Simulation summary

- ordered ZrTe₀.₅S₀.₅ in Pmc2₁: PBEsol (remark: doubtful: the cell and its end members may not have kept one structure) energy of mixing from ZrTe and ZrS in the Pnma structure 159.7 meV/atom
- Sn3Ge8Si in P3m1: PBEsol elastic constant C44 29.04 GPa, Poisson's ratio (Hill average) 0.269, Vickers hardness (empirical estimate) 4.910 GPa, longitudinal speed of sound in a polycrystal 4.424 km/s, transverse speed of sound in a polycrystal 2.485 km/s, elastic Debye temperature 280.2 K
- MgCu₂WO₆ in R3: r²SCAN largest spin moment on one atom 0.740 μB
- CaFeOS in Cmc2₁, lattice parameters set to CaCoOS values: LDA net moment 0.0 μB per atom
- Lu₃GaSiGe₃O₁₄ in C2/m: SevenNet-0 (machine-learned potential) shear modulus (Hill average) 95.71 GPa, Young's modulus (Hill average) 249.6 GPa, highest zone-centre vibration of the computed cell 804.6 cm⁻¹, Poisson's ratio (Hill average) 0.304, longitudinal speed of sound in a polycrystal 6.652 km/s, transverse speed of sound in a polycrystal 3.531 km/s
- MgCN2 in R-3m, +1% biaxial strain in the (0001) plane: evGW@r2SCAN calculated band gap 7.1 eV
- ordered Cd₀.₆Hg₀.₄S₀.₈Te₀.₂ in R3m: r²SCAN density 6.027 g/cm³, mean distance to the nearest neighbour 2.578 Å, lattice constant a 4.257 Å, lattice constant c 52.37 Å, mean distance from the Hg site to its 4 nearest neighbours 2.648 Å
- AuIn2SbTe2 in I-4m2: r²SCAN (remark: without LO-TO splitting) top optical phonon 174 cm⁻¹
- K₃Mg₂F₇ in I4/mmm: r2SCAN+D3(BJ)-ATM static permittivity 6
- Ruddlesden-Popper dibarium stannate, -0.8% (001) biaxial strain: r²SCAN lowest optical phonon at the zone centre (negative if imaginary) 92.85 cm⁻¹, mean electronic relative permittivity 3.987, long-wavelength refractive index (mean over directions) 1.997, birefringence (extraordinary less ordinary index) 0.025
- NbIn₃ in Fmmm: r²SCAN density 8.740 g/cm³, mean distance to the nearest neighbour 2.955 Å, mean distance from Nb to its 12 nearest neighbours 3.096 Å
- Y₂CuZnAs₂O₂ in P-4m2, +0.8% (110) biaxial strain: r2SCAN+D3(BJ) calculated band gap 0.0 eV
- Ti₃Mo₂Pt in P4/mmm, at 2 GPa: r²SCAN lowest optical phonon at the zone centre (negative if imaginary) 66.91 cm⁻¹
- ordered Sr₀.₇₅Ca₀.₂₅O₂ in P2: PBEsol mean electronic relative permittivity 3.410, long-wavelength refractive index (mean over directions) 1.847
- Hg2Zn2Se3Te in Pm: B1WC calculated smallest direct gap 0.708 eV
- NbIrCo₂ in P4/mmm, -1.6% (110) biaxial strain: PBEsol lowest optical phonon at the zone centre (negative if imaginary) 159.2 cm⁻¹, electron-phonon coupling constant λ 0.250, electrons' mean free path at 300 K 9.663 nm